Computed values

InGaAl2N4 in P-42m, +3% biaxial strain in the (100) plane
functional: PBE+D3(BJ)
calculated electronic band gap: 1.78 eV

Al<sub>2</sub>ZnSe<sub>4</sub> in I-4, -1% [001] uniaxial strain
functional: HSE06@PBE
calculated electronic band gap: 3.03 eV
experimental value: unstrained Al2ZnSe4 (I-4): band gap = 3.5 eV (single crystal, 298 K)

Zn2Ga3AlO8 in R-3m, -0.75% biaxial strain in the (0001) plane
functional: PBE0@PBE
calculated electronic band gap: 5.45 eV

hexagonal La<sub>2</sub>O<sub>3</sub>
functional: r²SCANh
calculated electronic band gap: 5.11 eV
experimental value: band gap = 5.5 eV

ZrTaTi2Si4 in Pmm2, at 3 GPa
functional: DFT (PBEsol)
calculated electronic band gap: 0.00 eV

Mg<sub>2</sub>STe in P3m1, (0001) in-plane biaxial strain of +2%
functional: DFT (PBE)
calculated electronic band gap: 1.78 eV

CdBi<sub>2</sub> in I4/mmm, in the unit cell of Bi<sub>2</sub>Pd
functional: DFT-LDA
calculated electronic band gap: 0.00 eV

cubic ZrPbO<sub>3</sub>
functional: revPBE
calculated electronic band gap: 2.29 eV

LuLaO<sub>3</sub> in P3m1
functional: DFT (PBE)
calculated electronic band gap: 4.16 eV
experimental value: LuLaO3 (perovskite, Pnma): optical gap = 5.6 eV

AgIrMoNb in Pmm2, in the unit cell of WMoIrAg
functional: DFT (PBE)
calculated electronic band gap: 0.00 eV

Al<sub>2</sub>FeLa<sub>3</sub>O<sub>9</sub> in Cmmm, (001) in-plane biaxial strain of +3%
functional: rev-vdW-DF2
calculated electronic band gap: 0.00 eV

HgGaSe2, sheet
functional: LDA (VWN)
calculated electronic band gap: 0.00 eV

Zr5Al2C3 in R-3m, +0.5% biaxial strain in the (0001) plane
functional: r2SCAN meta-GGA
calculated electronic band gap: 0.00 eV

W<sub>3</sub>NbS<sub>8</sub> in Pmm2, (010) in-plane biaxial strain of +3.6%
functional: PBE+D3(BJ)
calculated electronic band gap: 0.00 eV

In<sub>4</sub>Se<sub>3</sub>S, 2D sheet, biaxial strain ε<sub>∥</sub> = +2.4%
functional: DFT (PBEsol)
calculated electronic band gap: 1.12 eV

ilmenite SnCdO<sub>3</sub> in R-3
functional: PBE0@PBE
calculated electronic band gap: 3.40 eV
experimental value: band gap = 3.07 eV (ilmenite)